DFT results

1. the sublimation La2(C4H14NSi2)6(s) → La2(C4H14NSi2)6(g) (C4H14NSi2 has SMILES C[SiH](C)[N-][SiH](C)C), molecular crystal, space group P-1, 2 formula units per primitive cell: rev-vdW-DF2 (remark: this method missed its lab check on differences between like compounds; this functional's sublimation energies depend on the pseudopotentials) electronic energy change on sublimation (no vibrational terms) 197.4 kJ mol⁻¹, latent heat of sublimation at 298 K 195.3 kJ mol⁻¹, intermolecular cohesive energy (molecules fixed in their crystal conformation) 215.8 kJ mol⁻¹, energy of the gas-phase optimised molecule relative to the isolated molecule in its crystal conformation -18.4 kJ mol⁻¹
2. solid Ti(C4H9O)(C6H6NO)2(OiPr) (C4H9O has SMILES CC(C)C[O-], C6H6NO has SMILES [O-]Cc1ccccn1), molecular solid, space group: P21/c, formula units per primitive cell: 4: r2SCAN-D4//rev-vdW-DF2 (remark: the same calculation in rev-vdW-DF2 missed its lab check on differences between like compounds) electronic energy change on sublimation (no vibrational terms) 161.9 kJ mol⁻¹, estimated sublimation enthalpy ΔH$_{sub}$ at 298 K (static ΔE$_{sub}$ − 2RT) 157.0 kJ mol⁻¹, D4 term of the sublimation energy excluding zero-point and thermal effects 87.8 kJ mol⁻¹
3. solid Ba(C14H23)2(thf) (C14H23 has SMILES CC(C)c1cc(C(C)C)c(C(C)C)[cH-]1), molecular crystal, SG C2/c, 2 f.u./primitive cell, hypothetical packing modeled on the Sr analog: PBE0-D4//rev-vdW-DF2 (remark: the same calculation in rev-vdW-DF2 missed its lab check on differences between like compounds) electronic energy change on sublimation (no vibrational terms) 156.5 kJ mol⁻¹, estimated sublimation enthalpy ΔH$_{sub}$ at 298 K (static ΔE$_{sub}$ − 2RT) 151.6 kJ mol⁻¹, D4 term of the sublimation energy excluding zero-point and thermal effects 167.9 kJ mol⁻¹
4. solid Rh(C7H9O2)3 (C7H9O2 has SMILES CC(=O)C1=C([O-])CCC1), molecular crystal, SG P21/c, 4 f.u./primitive cell, hypothetical packing modeled on the Al analog: r2SCAN-D4//rev-vdW-DF2 (remark: the same calculation in rev-vdW-DF2 missed its lab check on differences between like compounds) electronic energy change on sublimation (no vibrational terms) 173.3 kJ mol⁻¹, estimated sublimation enthalpy ΔH$_{sub}$ at 298 K (static ΔE$_{sub}$ − 2RT) 168.4 kJ mol⁻¹, D4 term of the sublimation energy excluding zero-point and thermal effects 107.9 kJ mol⁻¹